With ωB97X-D3(BJ), we obtain for the reactant complex (RC) of the gas-phase OAT reaction CoCl2 + N2O → CoOCl2 + N2 (spin-3/2 state) a N-O distance (bond that the reaction breaks) of 1.20 Å, a N-O Mayer bond order (bond that the reaction breaks) of 1.46, a Co-O distance (bond that the reaction forms) of 2.30 Å and a Co-O Mayer bond order (bond that the reaction forms) of 0.17.
Calculations on the transition state of the gas-phase oxygen transfer Ir(hfac)(CO) + N2O → IrO(hfac)(CO) + N2 (triplet path; hfac: hexafluoroacetylacetonate) with ωB97X-D3(BJ) yield a N-O distance (breaking bond) of 1.33 Å, a N-O Mayer bond order (breaking bond) of 1.10, a Ir-O distance (forming bond) of 2.16 Å and a Ir-O Mayer bond order (forming bond) of 0.52.
Calculations on the reactant complex of the gas-phase oxygen transfer NbCp(CO)3 + N2O → NbOCp(CO)3 + N2 (singlet) with ωB97X-D3(BJ) yield a N-O distance (bond that the reaction breaks) of 1.36 Å, a N-O Mayer bond order (bond that the reaction breaks) of 1.02, a Nb-O distance (bond that the reaction forms) of 2.14 Å and a Nb-O Mayer bond order (bond that the reaction forms) of 0.71.